First-principles data

Calculations on tetragonal K$_4$OBr$_2$ (I4/mmm) (+2% [110] uniaxial strain) with DFT (PBEsol) yield a mean electron mass of 0.38 m_e.